Calculated properties

amorphous TiO2 with 4.1 OH/nm², MoO2Cl2 adsorbed on a full inhibitor layer of (dimethylamino)trimethylsilane (bound by SiMe3(NMe2) + H* → SiC3H9* + C2H7N; 3.4 per nm²), less one molecule per cell,, at a gas pressure of 10 Pa, in a 1.46 nm² simulation cell / transition-state theory on ωB97M-V//r²SCAN+rVV10 (remark: not checked against measurements; one patch of a glass that a learned potential made; with estimated vibrations) / log10(θ) at adsorption-desorption equilibrium for the intact molecule, 400 °C, reactions ignored: -7.8
bare β-Si3N4(0001), band of the N-C stretch of CH2 bonded to C and N (mixed with the rock of CH3 bonded to N; rock of CH3 bonded to C; the 2nd highest in wavenumber of 3 such; 2 modes per cell) at the reacting site after the step Hf(NEtMe)4 → Hf(NEtMe)3* + NEtMe*, 1.5 nm² cell / rev-vdW-DF2 (remark: not checked against measurements; the product may have lower forms) / IR band intensity per simulation cell (electric field along the surface normal): 51 km/mol
w-AlN(0001) parallel-plate capacitor (MoSi2(110) plates, shorted, V = 0), 8 cation planes thick, tetragonal MoSi2 strained to fit the film, abrupt single-domain model / RPBE on r²SCAN+rVV10 geometries (remark: the same calculation in r2SCAN+rVV10 missed its lab check; an electrode reconstructed; includes any change in the interface's bonding) / ferroelectric modulation of the electron barrier height (polarisation away from minus towards the electrode): 0.05 eV
electron-attachment-induced fragmentation of vapor-phase POBr3 into POBr2⁻ and neutral Br / PBE0-D3(BJ)//ωB97X-D3(BJ) (remark: not checked against measurements) / reaction threshold energy from thermochemistry at 0 K: -0.83 eV
(Y, W) co-doped monoclinic Hf0.5Zr0.5O2 (P21/c) with 12.5% Y and 6.25% W on the cation sites, σ = 0, single SQS configuration, Hf13Zr13Y4W2O64 / r²SCAN (remark: not checked against measurements) / average ion-clamped dielectric constant ε_∞: 4.74
ClF3 on bare CoSi2(111) terminated by a Si-Co-Si trilayer, coverage 0.91 per nm², reacted: split into Cl (on Si) and 3 × F (on Si), 3 Cl-F bonds opened / rev-vdW-DF2 (remark: not checked against measurements; distant slab atoms move, so it may depend on the cell's size) / adsorption energy of the reacted state relative to the gas-phase molecule (negative if exothermic): -11.86 eV
TaN [P-62m], O trapped at a vacancy of Ta, the lowest of the inequivalent Ta sites, O next to 3 Ta and 6 N / r²SCAN / net Bader charge of oxygen: -1.16 e / oxygen atomic volume V from Bader partitioning: 9.0 Å³
a-InGaZnO4 (low density, 4.75 g/cc), Zn atom (bonded to 3 O and 1 H; to 3 O without the defect; 1.83 Å from the defect) at interstitial H (charge -1; as H on metal; nearest metals Ga at 1.7 Å, Zn at 1.8 Å, Ga at 3.1 Å, In at 3.4 Å and In at 3.5 Å) / r²SCAN (remark: such values missed their lab check; a learned potential made the glass; usually not the lowest form at this charge; the sign means little, as η is near 1) / ⁶⁷Zn quadrupolar coupling constant C_Q: 49.2 MHz / electric field gradient asymmetry parameter: 0.90
4H-SiC (P63mc) doped with nitrogen to 3.0×10²¹ cm⁻³ (6.25% of the silicon sites), ordered array of neutral impurities on quasi-cubic (k) sites, 4 nearest-neighbor C, pure host's r2SCAN lattice, local symmetry C_1h, spin-orbit coupling neglected / TASK on r²SCAN geometries (remark: not checked against measurements; another form is close in energy, and other methods may prefer it; one dopant per cell can't show mixed charge states) / host-band free-carrier count per dopant: 0.00
polar orthorhombic (Pca21) ZrO2 with In on 12.5% of the cation sites and compensating vacancies on 3.12% of the O sites, stress-free, one quasi-random Zr28In4O62 cell, uniform polarization reversal with the polar and spacer layers swapping roles / r²SCAN+rVV10 (remark: not checked against measurements) / transition-state energy for polarization switching, relative to the initial polar state: 40.9 meV per formula unit / ΔE between final and initial polarization states, E_final − E_initial, with dopants kept on their original sites: 26.0 meV per formula unit / spontaneous polarization P_s (half the switched charge along c): 43.4 μC/cm²
decomposition of surface-bound CH2CH2OH to surface-bound CH2CHOH and hydrogen adatom on W(110) / harmonic transition-state theory on RPBE//rev-vdW-DF2 / lg(k_fwd/s⁻¹) at 200 °C: 8.9 / lg(k_fwd/s⁻¹) at 300 °C: 9.5 / lg(k_fwd/s⁻¹) at 400 °C: 10.0 / log10 of the site-normalized backward rate constant in s⁻¹ at unit coverages, 300 °C: 4.5
gas-phase dissociative electron attachment e⁻ + Zr(SiMe3)Cl3 → ZrCl3 + SiMe3⁻ / B2GP-PLYP-D3(BJ)//ωB97X-D3(BJ) (remark: not checked against measurements) / reaction threshold energy from thermochemistry at 0 K: 1.76 eV
β-gallium oxide, H_i-O_i, charge +1, at a 3-fold site of O, C1 symmetry, local vibrational mode: the highest of 4, mainly a stretch of O-H / r²SCAN (remark: rough, as the stretch pulls hard on its neighbours) / Δω_harm (H→D at the defect): -770.3 cm^-1 / harmonic H/D frequency ratio with the defect's H replaced by D: 1.371 / ¹⁶O → ¹⁸O isotope shift of the harmonic frequency for an O atom 1.01 Å from the defect H atom: -9.7 cm^-1
the gas-phase dissociation AsFCl⁺ → AsCl + F⁺ / ωB97M-V//ωB97X-D3(BJ) (remark: not checked against measurements) / 0 K dissociation energy: 13.03 eV
pseudomorphic tungsten on zirconium (0001), 3 ML thick / r²SCAN+rVV10 (remark: the slab's magnetism may be an artefact) / work function, φ: 4.18 eV / d_min(first layer–Zr_sub): 2.85 Å / absolute Hirshfeld spin moment per atom of the top layer: 0.00 Bohr magnetons / d-band centre of the outermost atomic layer, referenced to the Fermi energy: 0.18 eV
H/Si(001)-(2×1) surface, reaction SiH3CH3(g) + H* → SiH2CH3* + H2(g) (exchange with a surface group; the two bonds swap partners) at a surface Si atom, simulation box cross-sectional area: 2.36 nm2 / HSE06-D3(BJ)//r²SCAN+rVV10 with a ωB97M-V cluster correction (remark: not checked against measurements) / reaction barrier with respect to the adsorbed initial state: 2.74 eV / energy of the transition state with respect to the infinitely separated reactants: 2.43 eV / E_a,rev (from adsorbed products): 2.64 eV / largest energy rise from any state to any later state along the reaction coordinate, including product desorption: 2.74 eV
indium phosphide, B_i, at the global minimum of its migration energy profile / HSE06 (remark: a rival form or path lies close; the same calculation in r2SCAN missed its lab check) / relaxation volume of the defect with charge +1, electron chemical potential at the VBM: 20.0 Å³ / relaxation volume ΔV_rel of the +1 charge state, Fermi energy at the conduction band edge: 34.2 Å³
gas-phase reaction Mg(NHtBu)2 → Mg(NH2)(NHtBu) + Me2C=CH2 / ωB97M-V//PBE0-D3(BJ) (remark: not checked against measurements) / ΔH_rxn at 298 K: 61.4 kJ/mol / G(products) − G(reactants) at 298 K and 1 bar: 4 kJ/mol / G(products) − G(reactants) at 500 K and 1 bar: -37 kJ/mol / G(products) − G(reactants) at 700 K and 1 bar: -79 kJ/mol
Si2H6* → 2 SiH3* on O-precovered Mo(110) (8.0 O/nm²), slab area 1.12 × 10⁻¹⁴ cm² per cell / r²SCAN+rVV10//rev-vdW-DF2 (remark: the same calculation in rev-vdW-DF2 missed its lab check on clean surfaces' barriers; the layer rearranges into a higher form than its reference, and a lower one may exist) / transition-state energy referenced to the vapour-phase reactant: -2.01 eV
wurtzite beryllium oxide, B_Be, charge state -1, off-center B, free-carrier scattering neglected, defect concentration 1×10²⁰ cm⁻³ / HSE06 (partly with r²SCAN force constants) + T-matrix and Boltzmann transport (remark: the same calculation in r2SCAN missed its lab check on dopants that give free carriers; the defect's scattering is probably a little low) / average phonon-defect scattering rate at 3 THz due to force-constant changes only: 5.2 ns⁻¹ / average phonon-defect scattering rate at 4 THz due to force-constant changes only: 29 ns⁻¹ / average phonon-defect scattering rate at 6 THz due to force-constant changes only: 170 ns⁻¹ / average phonon-defect scattering rate at 8 THz due to force-constant changes only: 130 ns⁻¹ / average phonon-defect scattering rate at 12 THz due to force-constant changes only: 150 ns⁻¹ / average phonon-defect scattering rate at 16 THz due to force-constant changes only: 170 ns⁻¹
gaseous SiBrI3, 10 Pa in 100 Pa of N2 / unimolecular rate theory on r²SCAN-D4//PBE0-D3(BJ) (remark: the same calculation in ωB97M-V missed its lab check on main-group rates) / decadic logarithm of the maximum total rate coefficient for single-step unimolecular decomposition in s⁻¹ at 100 °C: -19.4 / decadic logarithm of the maximum total rate coefficient for single-step unimolecular decomposition in s⁻¹ at 200 °C: -12.4 / decadic logarithm of the maximum total rate coefficient for single-step unimolecular decomposition in s⁻¹ at 300 °C: -8.0 / decadic logarithm of the maximum total rate coefficient for single-step unimolecular decomposition in s⁻¹ at 400 °C: -5.0 / conservative (lower-bound) decomposition temperature, total one-step unimolecular rate of 0.01 s⁻¹: 550 °C
rutile-phase TiO2 containing 2 Al in place of Ti and 1 vacant O site per 16 formula units, min-energy config. found, (100) film, +1% biaxial strain, SG P1, ideal rutile axes, monodomain, 0 K, const. strain / PBEsol (remark: the same calculation in r2SCAN+rVV10 missed its lab check; the rutile cell can't hold a distortion that may lower it; the cell is polar, so this may be a frozen ferroelectric's response; undoped rutile TiO2 comes out much too soft) / mean static dielectric constant ε_0: 106 / static dielectric constant perpendicular to the film: 89.7 / static dielectric constant along a: 90.1 / static dielectric constant along b: 102 / static ε_r along c: 124
La substituting for Hf paired with an O vacancy at the 180° domain wall on (100) in polar orthorhombic (Pca2₁) HfO2, with the tetragonal pattern reversed and the polar layers in register, charge +1, defect at (0, 0, 0) and (0.25, -0.25, 0.25) of the non-polar parent's cell, 3-fold O site, one defect per 51 Å² of wall / r²SCAN+rVV10 / distance from La to its nearest bonded neighbor at the lowest-energy domain-wall site: 2.20 Å / La Bader charge at the energetically favoured wall site: 2.12 e / shortest La bond length in the preferred domain: 2.18 Å / La Bader charge in the more stable domain: 2.10 e
Cu(100) slab, initially bare, with O surface coverage of 7.9 atoms per square nanometre, periodic surface cell, 1.01 nm² in area / r²SCAN+rVV10 / ⟨q_Bader⟩ before modification, surface Cu sites taking up 2 added O: -0.02 e / mean net atomic charge (Bader) after modification, surface Cu with 2 added O neighbors: 0.50 e / mean Cu–Cu back-bond length before modification, for back bonds that stay intact, surface Cu bonded to 2 of the added O: 2.499 Å / mean bond distance from surface Cu carrying 2 added O to its back-bonded Cu neighbors, intact bonds, after modification: 2.553 Å
SiHI2/IrSi(011), Si-terminated, axes b < a < c / r²SCAN+rVV10//rev-vdW-DF2 (remark: the same calculation in rev-vdW-DF2 missed its lab check; some starts fell apart, so it may be short-lived) / formation energy E_f with respect to gaseous HI, SiH4 and H2: -3.78 eV
amorphous Ga-Zn oxide (Ga:Zn = 1:2), Ga atom (bonded to 4 O at 1.80 to 1.90 Å) (the lower in coupling of 2 such), defect-free, quenched sample 1 / r²SCAN with semicore states (remark: such values missed their lab check; a learned potential made the glass) / gallium-71 quadrupolar coupling C_Q: 16.7 MHz
reaction Ru(acac)3* → Ru(CH3C(O)CC(CH3)O)(acac)2* + H* on Ru/Si-terminated CsCl-type RuSi(110), acac: acetylacetonate / r²SCAN+rVV10//rev-vdW-DF2 (remark: this method puts whole depositions too far uphill) / reaction energy relative to isolated adsorbed species, without coadsorbate interactions: -1.28 eV
cyclo[CH(SiH)CHCHCHCH] adsorbed on Si-terminated C49-TiSi2(021) (axes a < c < b) / r²SCAN+rVV10//rev-vdW-DF2 (remark: the same calculation in rev-vdW-DF2 missed its lab check) / formation energy E_f with respect to gaseous SiH4, CH4 and H2: 5.15 eV
amorphous MoO3 with an OH density of 4.1 nm⁻², as a model of native Mo oxide, reaction O-H* + Hf(NMe2)4 → O-Hf(NMe2)3* + HNMe2 (Hf(NMe2)4 = tetrakis(dimethylamido)hafnium) at a full inhibitor layer of acetic acid (bound by AcOH + OH* → C2H3O2* + H2O; 4.1 per nm²), less one molecule per cell,, at a gas pressure of 10 Pa, in a 1.46 nm² simulation cell / transition-state theory on optB88-vdW//r²SCAN+rVV10 (remark: not checked against measurements; a structure isn't fully relaxed; its electronic state is in doubt; one patch of a glass that a learned potential made; the reference layer relaxed to a lower form; with estimated vibrations) / Arrhenius activation energy for product desorption into the gas phase at 250 °C: 0.62 eV / log10 of the rate coefficient for desorption of the gaseous product in s⁻¹ at 250 °C: 12.8
gas-phase dissociation SiEt(OMe)2⁻ → Si(OMe)2 + C2H5⁻ / ωB97M-V//ωB97X-D3(BJ) (remark: not checked against measurements) / 0 K dissociation energy: 2.89 eV
bare Ge(100) p(2×2) surface with tilted dimers, Xe atom (no bond to the surface) of reacted XeF2 (split into Xe (with no bond to the surface) and 2 × F (on Ge)), coverage = 0.78/nm2 / r²SCAN ΔSCF on r²SCAN+rVV10 geometries (remark: its lab check passed, but had no case like this; other products may be lower) / Xe 3d5/2 core-electron binding energy (CEBE) from the adsorbate-free substrate's vacuum level on a scale anchored to one measured line: 675.16 eV
RhSi [P213] / PBEsol + non-self-consistent spin-orbit coupling on rescaled r²SCAN geometries (remark: not checked against measurements) / bulk ballistic conductance per unit area along [1-21] at 300 K: 0.0995 ×10¹⁵ S/m²